DFT results

- chlorinated monoclinic HfO2(-111) bearing 2.3 terminal Cl/nm² and 6.9 μ-Cl/nm², recoil ejection of O from the surface, 13.65 eV primary knock-on atom O, 3.14 Å deeper than the outermost atom, 4 O–Hf bonds to the slab, directed along the normal toward vacuum, 1.31 nm² cell, 0 K, one simulation: r²SCAN molecular dynamics magnetisation integrated within the O's atomic spheres at t = 40.7 fs 0.00 μ_B, magnetisation integrated within the O's atomic spheres at t = 49.42 fs 0.00 μ_B, magnetisation integrated within the O's atomic spheres at t = 57.36 fs 0.00 μ_B, magnetisation integrated within the O's atomic spheres at t = 67.59 fs 1.34 μ_B, magnetisation integrated within the O's atomic spheres at t = 77.73 fs 1.44 μ_B, magnetisation integrated within the O's atomic spheres at t = 87.86 fs 1.51 μ_B